DFT results

crystal & case & method & remark & core-level Hf 4f7/2 binding-energy shift (relative to the substrate's own line) [eV] & initial-state part of the Hf 4f7/2 shift (relative to the substrate's own line) [eV] & final-state (screening) part of the Hf 4f7/2 shift (relative to the substrate's own line) [eV] \\
\hline
bare monoclinic HfO2(-111) & surface Hf atom (bonded to 6 O, and to I of the adsorbate; 1.4 Å below the adsorbate-free surface's top heavy atom; one of 4 alike) beside reacted TiI4 (split into I3Ti (on Hf and O) and I (on Hf)), coverage 0.76 per nm² & r2SCAN ΔSCF on r2SCAN+rVV10 geometries & its lab check passed, but had no case like this; other products may be lower; less sure for a transition metal in a compound & 0.15 & 0.22 & -0.07 \\